DFT-r2SCAN predicts that the O 1s core level of rhombohedral perovskite LaAlO3 (reference: IrO2, in space group 136) has a binding energy from the valence band top of 528.05 eV, a binding energy shift of -1.95 eV, an initial state part of the shift of -3.80 eV and a screening part of the shift of 1.85 eV. DFT-r2SCAN predicts that Er3CuSiS7 (space group P63) (remark: signs depend on the cell's orientation) has a piezoelectric strain coefficient (d14) of -2.0 pC/N, a piezoelectric strain coefficient (d15) of -7.7 pC/N, a piezoelectric strain coefficient (d31) of -16.8 pC/N and a piezoelectric strain coefficient (d33) of 46.4 pC/N.